Computed values

Within HISS, ZrPtS4 in Cm, no. 8 (remark: doubtful) is found to have a calculated smallest direct gap of 0.877 eV. Y4Te3S4 in C2/m was studied in HSE06, where its calculated smallest direct gap equals 2.186 eV. Ag2ThBr6 in P-31m, no. 162 was studied in LDA, where its calculated smallest direct gap equals 2.707 eV. Within MN12-SX, HfSiC2 in P3m1, no. 156 is found to have a calculated smallest direct gap of 2.169 eV.